optB88-vdW//rev-vdW-DF2 predicts that cleavage of the ring–SiH bond in cyclo[C(CH3)(SiH)CHCHCHCH]*, giving (MeCp)* and SiH*, on the (021) face of ZrSi2 terminated by Si (axes c < a < b) (remark: the same calculation in rev-vdW-DF2 missed its lab check) has an ETS − EIS, with the adsorbed reactant as initial state of 0.27 eV.
hybrid DFT (HSE06) predicts that V_Al near the interface of coherently strained Al0.25Ga0.75N on GaN(0001) (3.5 Å into Al0.25Ga0.75N from interface 2, N-face GaN (000-1) / Al0.25Ga0.75N, 4-fold N coordination) (remark: one site in one model; a metastable level; a broken-symmetry spin state; this method missed its lab check) has a vertical charge transition level above the GaN VBM (charge +1 → 0) of 1.02 eV, a reorganization energy in the final charge state, q = +1 → 0 of 0.36 eV, a vertical charge transition level above the GaN VBM (charge 0 → +1) of 0.31 eV, a reorganization energy in the final charge state, q = 0 → +1 of 0.35 eV and a total mass-weighted displacement, +1/0 of 1.6 amu^½ Å.
harmonic transition-state theory on rev-vdW-DF2 gives the splitting of an acac ligand from adsorbed Rh(acac)3, giving adsorbed Rh(acac)2 and co-adsorbed acac, on the rhodium (111) surface precovered with 1.3 acac per square nanometre (1.57 nm² cell, acac: acetylacetonate) (remark: this method missed its lab check on clean surfaces' barriers; any barrier to entering the layer is left out; DFT didn't follow the whole path; may be too fast, as any rise to the separated fragments isn't counted; further bonds break past the saddle) a log10 of the reactive uptake coefficient at 300 °C, excluding site blocking by the layer of -9.2.
HISS + one-dimensional multiphonon theory with HSE06 coupling gives a F_{i}-P_{N} pair in wurtzite gallium mononitride (#186) (total magnetization (μB): 0 for q = +1, 1 for q = 0) (remark: one charge is never the lowest (negative U); one vibration describes it poorly; other routes probably dominate; such values missed their lab check badly, and real capture can be far faster) a direct NMP electron capture cross section, 300 K, charge state +1 of 1.3e-15 cm².
binary-encounter-Bethe (BEB) theory on G0W0 levels//ωB97X-D3(BJ) gives gaseous SePhCl (name: chloro(phenyl)selenium) (remark: not checked against measurements) an electron energy at the ionization cross section maximum of 68 eV.
r2SCAN+rVV10 predicts that Pca2₁ HfO2 with 6.25% Ce on the cation sites (uniform cation-plane-crossing switching path through Pbcm (oxygen crosses), (001) film, ε_biax = +3%, one quasirandom Hf30Ce2O64 cell) (remark: this method missed its lab check; real films switch at far lower fields) has an intrinsic coercive field from the maximum slope of the switching path, forward of 15.8 MV/cm and a backward intrinsic coercive field (maximum-slope estimate from the switching path) of 15.9 MV/cm.
DFT (r2SCAN) predicts that an ordered alloy with Sb on 1 of 8 As sites in GaAs (F-43m) (neutral Ga8As7Sb cell of symmetry F-43m, in tension along [111], other stresses relaxed) has a tensile stress (true) at 1% extension of 1.35 GPa, a tensile stress (true) at 2.5% extension of 3.21 GPa, a tensile stress (true) at 5% extension of 6.14 GPa, a tensile stress (true) at 7.5% extension of 8.59 GPa, a tensile stress (true) at 10% extension of 10.6 GPa and a tensile stress (true) at 12.5% extension of 11.8 GPa.
G₀W₀@r2SCAN + r2SCAN relaxation energies predicts that the Er_{Be} defect in wurtzite beryllium monoxide (#186) (remark: the host's gap may be too narrow; not converged with the cell's size; not checked against measurements; 4f levels left out) has an acceptor level (0/-1) above Ev of 9.03 eV.
LAK on r2SCAN geometries predicts that an O atom (bonded to 1 In, 1 Ga and 1 Zn; 3.78 Å from the defect) at an O vacancy with one H 3.5 Å away (charge -1; as H on metal; the missing O was bonded to 1 Ga and 3 Zn; the metals nearest to the vacant site are Zn at 1.5 Å, Ga at 1.7 Å, Zn at 2.0 Å, In at 3.3 Å and Ga at 3.5 Å) in amorphous In-Ga-Zn-O (In:Ga:Zn = 3:2:1) (remark: such values missed their lab check; a learned potential made the glass; metals trap two of the electrons, and in HSE06 such forms are almost never as stable as charge +1) has a C_Q (e²qQ/h) of ¹⁷O of 4.95 MHz.
hybrid DFT (HSE06) gives a Zr atom (bonded to 5 O at 2.01 to 2.12 Å; 3.6 Å from the defect's centre; 0.8 Å into the amorphous ZrO2 from the interface) at an O vacancy (charge +2; 4.1 Å into the amorphous ZrO2 from the interface) in a stack of amorphous ZrO2 film on amorphous Al2O3 (remark: one small model of the interface; includes a wider rearrangement of the stack) an IAO-derived net atomic charge q(Zr) in the ground state of 1.71 e.
HISS gives an O_{i}-P_{Si} pair in beta-trisilicon tetranitride (total magnetization (μB): 1 for q = 0, 0 for q = -1) (remark: it has rearranged away from the named sites; such values missed their lab check) a ΔE_rel at q = 0, initial geometry q = -1 of 0.99 eV, a Huang–Rhys factor in charge state 0, starting from the geometry of charge state -1 of 13, an effective phonon frequency ħΩ for charge state 0 in the 0/-1 configuration coordinate diagram of 72 meV, a ΔE_rel at q = -1, initial geometry q = 0 of 1.04 eV, a Huang–Rhys factor in charge state -1, starting from the geometry of charge state 0 of 12 and an effective phonon frequency ħΩ for charge state -1 in the 0/-1 configuration coordinate diagram of 79 meV.
DFT (PBEsol) predicts that an ordered alloy with Li on 1 of 16 W sites in W (Im-3m) (neutral W15Li cell of symmetry Pm-3m, in tension along [100], other stresses relaxed) (remark: not checked against measurements; earlier instabilities weren't tested) has an ideal tensile strength (first maximum of the true stress) of 26.3 GPa, an engineering strain corresponding to the ideal tensile strength of 15 % and a relative change in ideal tensile strength (ITS) compared with the undoped material of -12.0 %.
RPBE on r2SCAN geometries predicts that Ga dissolved in CoSi2 (cobalt disilicide) (#225) (chemical potentials bounded by the elemental phases or spontaneous vacancy formation, competing compounds not considered) (remark: not checked against measurements; a lower, disordered structure isn't counted; this route is in doubt) has an equilibrium activation energy for diffusion by the interstitial mechanism, relative to its most stable site (Co-rich limit) of 4.27 eV and an equilibrium activation energy for diffusion by the interstitial mechanism, relative to its most stable site (Si-rich limit) of 3.65 eV.
DFT (r2SCAN) gives a Ga atom (bonded to 5 O at 1.83 to 2.01 Å) in amorphous form of Ga2O3 (pristine, quenched model 5) (remark: such values missed their lab check; a learned potential made the glass) a ⁷¹Ga quadrupole coupling constant (C_Q) of -8.4 MHz and an EFG asymmetry parameter η of 0.58.
hybrid DFT (HSE06) predicts that a C_{Si}-C_{Si} pair in 4H-carborundum (#186) (4H polytype, charge +1, spin 1/2, on the quasi-cubic site of Si and the quasi-cubic site of Si, about C1 symmetry, nucleus: Si with 4 C at 1.86 to 1.91 Å, 1.91 Å from the atom with the most spin) has a net unpaired spin inside the atomic Voronoi polyhedron of 0.014 electrons, an integrated s spin density inside the atomic PAW sphere of -0.004 electrons, a site-projected net spin of p character (PAW sphere) of -0.008 electrons and a Nd↑ − Nd↓ in the atom's PAW sphere of 0.011 electrons.
r2SCAN on r2SCAN+rVV10 geometries predicts that a C atom (bonded to 2 H and 2 C; one of 2 alike) of intact adsorbed (1,3-cyclohexadiene)(methylcyclopentadienyl)iridium on bare Cu(111) (coverage 0.67 per nm²) (remark: partly dissociated, with a bond stretched by over 18%; a charge-transfer final state, so the main line may lie higher) has a final-state partial charge on C from Bader analysis, including the charge of the core hole of -1.05 e and an adsorbate Bader electron gain in the core-hole state (overstates charge transfer) of 0.76.
PBEsol ΔSCF on r2SCAN+rVV10 geometries predicts that a C atom (bonded to H and 2 C; one of 5 alike) of intact adsorbed (benzene)(1,3-cyclohexadiene)ruthenium on Ru(0001) surface with a 1/4 ML p(2×2) oxygen adlayer in hcp hollow sites (surface coverage 0.99 nm⁻²) (remark: its lab check passed, but had no case like this; partly dissociated, with a bond stretched by over 18%; at best metastable, as a reacted form is lower) has a C 1s core-level binding energy (CLBE, Fermi-level reference, aligned to one measured peak) of 284.05 eV.
PBEsol ΔSCF on HSE06 geometries gives an O atom (bonded to 3 Zn at 1.97 to 2.10 Å and 1 In at 2.10 Å; 2.9 Å from the defect's centre; 2.9 Å into the amorphous InGaZn4O7 from the interface) at an O vacancy with added N (charge -1; 2.1 Å into the amorphous InGaZn4O7 from the interface) in a stack of amorphous Al2O3 on amorphous InGaZn4O7 (remark: atoms' shifts narrowly missed their lab check; one small model of the interface) an O 1s XPS peak shift toward higher binding energy from the average position inside the amorphous InGaZn4O7 before the defect is introduced of -0.93 eV, a ΔE_init(O 1s) relative to the mean binding energy inside defect-free a-InGaZn4O7 of -0.98 eV and a total minus initial-state O 1s BE shift, both measured from the mean line inside the amorphous InGaZn4O7 with the defect absent of 0.05 eV.
DFT (r2SCAN) gives substitutional Y on the Pt site at the maximum of the generalized stacking fault energy (GSFE) curve for 1/6[11-2] slip on the (111) plane in Pt (platinum) (#225) a net atomic charge of Y from Bader analysis, site nearest the fault plane of 1.76 e, a nearest-neighbor distance of Y on the site nearest the fault plane of 2.815 Å, an yttrium Bader net charge away from the fault (bulk-like site) of 1.75 e, a shortest interatomic distance to Y at a site far from the fault of 2.814 Å and a defect relaxation volume away from the fault, in the bulk-like region of 7.5 Å³.
HSE06 + one-dimensional multiphonon theory predicts that the Pt_{Mg} defect in B1 magnesium monoxide (total magnetization (μB): 2 for q = 0, 1 for q = -1) (remark: from an extrapolated curve; such values missed their lab check badly, and real capture can be far faster) has a direct NMP electron capture cross section, 300 K, charge state 0 of 1.6e-14 cm², a direct NMP electron capture cross section, 150 K, charge state 0 of 2.2e-14 cm², a direct NMP electron capture cross section, 450 K, charge state 0 of 1.3e-14 cm², a nonradiative electron capture coefficient at 300 K, direct multiphonon emission, for a center initially in charge state 0 of 3.1e-07 cm³/s and a local Arrhenius activation energy of the electron-capture cross-section σn at about 300 K, trap charge 0 before capture of -0.01 eV.
r2SCAN+rVV10 with HSE06 band edges gives the Si_{Se} defect in MgZnSe2 (#115) (chemically ordered alloy, growth conditions giving the lowest formation energy, Δμ(Si) = 0 eV, Δμ(Se) = -1.66 eV with respect to elemental Si and Se) (remark: not checked against measurements) an E_f(q = +2, EF = E_VBM) of 1.20 eV, an E_f(q = +1, EF = E_VBM) of 2.29 eV, an E_f(q = 0, EF = E_VBM) of 3.04 eV, an E_f(q = -1, EF = E_VBM) of 4.82 eV, an E_f(q = -2, EF = E_VBM) of 7.76 eV and a ΔHf (EF = E_VBM + Eg/2) of 3.04 eV.
r2SCAN+rVV10 on r2SCAN geometries gives cleavage along a (100) plane doped with Li at Mo sites in Mo (molybdenum) (#229) (Li coverage 2.52 atoms nm⁻² or 1 per 4 primitive 1×1 cells, no net cell charge, cleavage through a 1.58 Å interlayer gap) (remark: the same calculation in r2SCAN missed its lab check; r2SCAN probably overstates the clean faces' magnetism) a segregation energy per Li atom from the bulk to the relaxed fracture surface (negative for an embrittler) of -2.69 eV and a relative change in relaxed work of separation with respect to the pure crystal of -14.5 %.
transition-state theory on r2SCAN+rVV10 gives the reaction Zn(C2H5)2(g) → ZnC2H5* + C2H5* (dissociative adsorption) at the two atoms of one dimer (bare As and bare As) on clean InAs(001)(2×4)-β2 (at a top dimer, A_cell = 2.96 nm²) (remark: this method missed its lab check on barriers; a lower path may exist) a lg(k/s⁻¹), adsorbed state → TS, at 400 °C of 2.0, a lg(k/s⁻¹), adsorbed state → TS, at 550 °C of 4.0 and a lg(k/s⁻¹), adsorbed state → TS, at 700 °C of 5.4.
DFT (r2SCAN) predicts that the N_{O} defect in monoclinic zirconium(IV) oxide (#14) (oxygen site having 4 zirconium neighbours, mean distance 2.21 Å, excess of spin-up over spin-down worth 1 μB at charge 0 and 0 μB at charge -1, charge 0 relaxed to a metastable form) (remark: one charge is never the lowest (negative U); the host also self-traps holes; such energies were too low in their lab check) has a vertical excitation energy from the VBM to the defect level, initial charge state 0 of 1.85 eV.